Zr(NMe2)4 adsorbed on bare Ni(111) (coverage 1.20 per nm², intact) was studied in vdW-DF2, where its min. d(Zr–Ni), adsorbate Zr to surface Ni equals 2.66 Å.